| compound | system | method | remark | net s spin on the atom (in its PAW sphere) [electrons] | net p spin on the atom (in its PAW sphere) [electrons] | net d spin on the atom (in its PAW sphere) [electrons] |
|---|---|---|---|---|---|---|
| amorphous-phase InGaZnO₄ | Zn atom (neighbours O at 1.92, 1.95 and 2.02 Å; nearest metal In at 2.84 Å; 1.87 Å from the defect) at an O vacancy (charge +1; the missing O was bonded to 3 In and 1 Zn; nearest metals In at 1.8 Å, Zn at 1.9 Å, In at 2.5 Å, In at 2.6 Å and Ga at 3.5 Å) | r²SCAN | a learned potential made the glass; this form is never the stable one in HSE06 | 0.025 | 0.036 | 0.025 |